At the DFT (PBEsol) level, ordered In0.5Al0.5N (Pmc2_1) shows a density of 5.527 g/cm³, a mean distance to the nearest neighbour of 1.958 Å, a lattice constant a of 3.295 Å, a lattice constant b of 5.760 Å, a lattice constant c of 5.376 Å and a mean distance from In to its 4 nearest neighbours of 2.151 Å.

According to DFT (PBEsol), ScGaInN3 (Pm) (superlattice period 1 + 1) has a density of 5.500 g/cm³, a mean distance to the nearest neighbour of 2.020 Å, a lattice constant a of 5.895 Å, a lattice constant b of 3.378 Å, a lattice constant c of 8.233 Å and a β of the conventional cell of 90.04 °.